DFT results

Calculations on CH₂C(O)CHC* + O* -> CHC(O)CHC* + OH* on Mo (110) with r2SCAN+rVV10//rev-vdW-DF2 (remark: not checked against measurements) yield a reaction energy (each species adsorbed separately) of 1.17 eV.
Calculations on the reaction cyclo[C(C(C)(CH2))CCC(CH2)CHCH]* → cyclo[C(CC)CCC(CH2)CHCH]* + CH2* on Ru(10-15) with rev-vdW-DF2 (remark: not checked against measurements) yield a reaction energy (each species adsorbed separately) of 0.33 eV.